Simulation summary

| Compound | Space group | Functional | c44 [GPa] | Poisson's ratio (Hill) | Longitudinal acoustic velocity (polycrystalline average) [km/s] | vt (polycrystal) [km/s] | ΘD (elastic) [K] |
|---|---|---|---|---|---|---|---|
| Ag2AuSbTe4 | I-42m | MACE-MPA-0 (machine-learned potential) | 10.38 | 0.414 | 2.653 | 1.016 | 105.9 |